{"formula": "H at an interstitial site in amorphous In-Al-Zn oxide (In:Al:Zn = 3:1:2 at. ratio)", "case": "hydroxyl on Zn and In (O–metal distances 1.92 and 2.21 Å in that order), charge -1, closest O to H outside the hydroxyl at 1.88 Å", "xc": "r2SCAN", "remark": "a learned potential made the glass; this method's wavenumbers just missed their lab check", "harmonic O-H stretching frequency [cm⁻¹]": 3422, "d(O–H) [Å]": 0.981, "QB(H) [e]": 0.61}
{"formula": "H at an interstitial site in amorphous In-Ga-Zn oxide (In:Ga:Zn = 2:1:2 at. ratio)", "case": "charge +1, H bonded to an O whose neighbours are Zn at 2.03 Å, Zn at 2.20 Å, In at 2.28 Å, next O at 2.09 Å from the H", "xc": "r2SCAN", "remark": "a learned potential made the glass; this method's wavenumbers just missed their lab check", "harmonic O-H stretching frequency [cm⁻¹]": 3692, "d(O–H) [Å]": 0.968, "QB(H) [e]": 0.58}
{"formula": "H_i in a-In-Nb-O (In:Nb = 5:1)", "case": "hydroxyl on Nb and In (O–metal distances 2.09 and 2.23 Å in that order), charge -1, closest O to H outside the hydroxyl at 1.94 Å", "xc": "r2SCAN", "remark": "a learned potential made the glass; this method's wavenumbers just missed their lab check", "harmonic O-H stretching frequency [cm⁻¹]": 3546, "d(O–H) [Å]": 0.975, "QB(H) [e]": 0.60}
{"formula": "H_i in a-In-Sc-O (In:Sc = 5:1)", "case": "charge +1, H bonded to an O whose neighbours are Sc at 2.13 Å, Sc at 2.14 Å, In at 2.39 Å, next O at 1.92 Å from the H", "xc": "r2SCAN", "remark": "a learned potential made the glass; this method's wavenumbers just missed their lab check", "harmonic O-H stretching frequency [cm⁻¹]": 3413, "d(O–H) [Å]": 0.980, "QB(H) [e]": 0.59}
{"formula": "H at an interstitial site in amorphous In-Hf-Zn oxide (In:Hf:Zn = 3:1:2 at. ratio)", "case": "charge state +1, hydroxyl group, O–In bonds 2.16 and 2.32 Å, O–Hf bond 2.19 Å, nearest H···O contact 1.54 Å", "xc": "r2SCAN", "remark": "a learned potential made the glass; this method's wavenumbers just missed their lab check", "harmonic O-H stretching frequency [cm⁻¹]": 2766, "d(O–H) [Å]": 1.012, "QB(H) [e]": 0.61}
{"formula": "H at an interstitial site in amorphous In-Mg-Zn oxide (In:Mg:Zn = 3:1:2 at. ratio)", "case": "charge -1, H bonded to an O whose neighbours are Zn at 2.01 Å, Zn at 2.01 Å, In at 2.39 Å, next O at 1.61 Å from the H", "xc": "r2SCAN", "remark": "a learned potential made the glass; this method's wavenumbers just missed their lab check", "harmonic O-H stretching frequency [cm⁻¹]": 2825, "d(O–H) [Å]": 1.009, "QB(H) [e]": 0.61}
{"formula": "H at an interstitial site in amorphous In-Si-Zn oxide (In:Si:Zn = 3:1:2 at. ratio)", "case": "charge -1, H bonded to an O whose neighbours are Zn at 2.06 Å, Zn at 2.15 Å, In at 2.30 Å, next O at 1.83 Å from the H", "xc": "r2SCAN", "remark": "a learned potential made the glass; this method's wavenumbers just missed their lab check", "harmonic O-H stretching frequency [cm⁻¹]": 3290, "d(O–H) [Å]": 0.988, "QB(H) [e]": 0.61}
{"formula": "interstitial H in amorphous Sn-Zn oxide (Sn:Zn = 1:2)", "case": "charge +1, as a hydroxyl whose O is bonded to Zn at 1.97 Å, Zn at 2.00 Å, Zn at 2.06 Å, with the next O 1.59 Å from H", "xc": "r2SCAN", "remark": "a learned potential made the glass; this method's wavenumbers just missed their lab check", "harmonic O-H stretching frequency [cm⁻¹]": 3059, "d(O–H) [Å]": 0.997, "QB(H) [e]": 0.62}
{"formula": "interstitial H in amorphous In-Al oxide (In:Al = 2:1)", "case": "charge -1, as a hydroxyl whose O is bonded to In at 2.10 Å, In at 2.39 Å, In at 2.49 Å, with the next O 1.93 Å from H", "xc": "r2SCAN", "remark": "a learned potential made the glass; this method's wavenumbers just missed their lab check", "harmonic O-H stretching frequency [cm⁻¹]": 3339, "d(O–H) [Å]": 0.985, "QB(H) [e]": 0.59}
{"formula": "H_i in a-Sn-Zn-O (Sn:Zn = 1:1)", "case": "charge state -1, hydroxyl group, O–Zn bonds 2.02 and 2.18 Å, O–Sn bond 2.16 Å, nearest H···O contact 1.73 Å", "xc": "r2SCAN", "remark": "a learned potential made the glass; this method's wavenumbers just missed their lab check", "harmonic O-H stretching frequency [cm⁻¹]": 3232, "d(O–H) [Å]": 0.988, "QB(H) [e]": 0.62}
{"formula": "H_i in a-In-Ge-O (In:Ge = 5:1)", "case": "q = -1, O–H group with O–In = 2.20, 2.27, 2.49 Å and H···O = 1.89 Å to the next O", "xc": "r2SCAN", "remark": "a learned potential made the glass; this method's wavenumbers just missed their lab check", "harmonic O-H stretching frequency [cm⁻¹]": 3317, "d(O–H) [Å]": 0.987, "QB(H) [e]": 0.61}
{"formula": "H at an interstitial site in amorphous Al-Sn-Zn oxide (Al:Sn:Zn = 1:2:4 at. ratio)", "case": "hydroxyl on Zn and Sn (O–metal distances 1.96 and 2.11 Å in that order), charge -1, closest O to H outside the hydroxyl at 1.68 Å", "xc": "r2SCAN", "remark": "a learned potential made the glass; this method's wavenumbers just missed their lab check", "harmonic O-H stretching frequency [cm⁻¹]": 3243, "d(O–H) [Å]": 0.987, "QB(H) [e]": 0.61}